Computed values

Calculations on interstitial O near the interface of amorphous HfO2 on amorphous Al2O3 (5.1 Å into the amorphous Al2O3 from interface 2, bonded to 2 O at charge +2, bonded to 3 Al at charge -2) with r2SCAN (remark: one site in one model; shallow levels aren't counted; includes a wider rearrangement of the stack; the defect moves or rebonds away from this site) yield a stable charge state q at EF = EV (amorphous HfO₂) of 0.00 e and a charge state of lowest formation energy at the conduction band minimum of amorphous HfO₂ of -2 e.

With rev-vdW-DF2, we obtain for solid Cu(hfac)2(C5H6N2) (C5H6N2 has SMILES Cc1ccncn1) (molecular crystal in the I41/a structure, primitive cell of 8 formula units) an average length of the Cu–O bonds of 2.074 Å, an average length of the Cu–N bonds of 2.008 Å, a closest intermolecular O···H contact of 2.38 Å, a shortest nonbonded H...H distance between molecules of 2.15 Å, a closest intermolecular F···C contact of 2.98 Å and a closest intermolecular Cu···N contact of 2.51 Å.

Calculations on the etch reaction MnCl2(s) + HI(g) → MnClI(g) + HCl(g) of bulk MnCl2 (R-3m) with rev-vdW-DF2//r2SCAN+rVV10 (remark: only r2SCAN+rVV10 has a lab check's verdict) yield an overall reaction energy per atom removed of 1.81 eV.

Calculations on a C atom (in C8H18N2Ni; bonded to 3 H and C; C-C 1.50 Å) of the adsorbed product of the step Si-H* + Ni(iPr-amd)2 → Si-Ni(iPr-amd)* + HiPr-amd (iPr-amd = N,N'-diisopropylacetamidinato) on H–Si(100)(2×1) with one Si–H bond per dimer atom (at a coverage of 0.85/nm²) with r2SCAN ΔSCF on r2SCAN+rVV10 geometries (remark: its lab check passed, but had no case like this; the product may have lower forms) yield an EB(C 1s) (adsorbate-free surface E_vac = 0, calibrated to one experimental line) of 290.49 eV.

Calculations on the reaction NO* → N* + O* on Al/Cu-terminated η2-CuAl(001) (axes b < c < a) with r2SCAN+rVV10//rev-vdW-DF2 (remark: not checked against measurements) yield an energy change of the surface reaction, each species adsorbed on its own of -2.57 eV.

Calculations on the Si–Sc complex (Si(Hf)–Sc(Hf)) in monoclinic HfO₂ (defect charge 0, electron spin 1/2, point symmetry ~C1) with PBEsol on HSE06 geometries (remark: a lower, rearranged state exists) yield a net unpaired spin on all hafnium atoms combined of -0.01 electrons, a net unpaired spin on all oxygen atoms combined of 1.01 electrons, a net unpaired spin on all scandium atoms combined of 0.00 electrons and a net unpaired spin on all silicon atoms combined of 0.00 electrons.

Calculations on an O atom (neighbours Ga at 1.84 Å (which has 4 O), Ga at 1.87 Å (5 O), In at 2.39 Å (6 O)) in amorphous indium gallium oxide with an atomic In:Ga ratio of 1:5 (pristine structure from quench run 2, 1 eV line broadening, absolute energy scale set by the measured peak of ZnO) with r2SCAN with a full core hole (remark: such values missed their lab check; a learned potential made the glass) yield an O K-edge XANES onset energy at σ = 0.25 Mb of 532.19 eV, a center of gravity of the O K-edge absorption from 528 to 548 eV of 538.39 eV, a photon energy of the 1st of 2 absorption maxima at the oxygen K edge of 534.1 eV and an energy of the 2nd of 2 maxima in the oxygen K-edge X-ray absorption spectrum of 537.6 eV.

With DD-PBE0 on HSE06 geometries, we obtain for an Os-on-Ga substitution (Os(Ga)) in cubic GaP (charge 0, spin 1/2, about C3v symmetry, nucleus: Os with 4 P at 2.27 to 2.30 Å, part of the defect and with the most spin) (remark: transition-metal guests' couplings missed their lab check; much of the isotropic part may be the PAW potential's error; the PAW potential made test molecules' isotropic parts too large; the orbital term is left out, and may be large; the isotropic part lacks core polarization) an A_iso(¹⁸⁹Os) of -83.0 MHz.